{"formula": "OH-terminated amorphous SiO2 (4.1 OH nm⁻²)", "case": "band of the O-H stretch of hydrogen-bonded OH bonded to Hf and Si (one mode per cell) at the reacting site after the step O-H* + (O)2Hf(NEtMe)2* → (O)3Hf(NEtMe)* + HNEtMe (earlier: Hf(NEtMe)4 binds at O-H and loses NEtMe as HNEtMe, then the grafted group loses NEtMe as HNEtMe to another O-H), supercell cross-section 1.5 nm²", "xc": "r²SCAN+rVV10", "remark": "not checked against measurements; one small patch, and a learned potential made the glass; the product may have lower forms", "IR intensity per cell with the field normal to the surface [km/mol]": 5.2}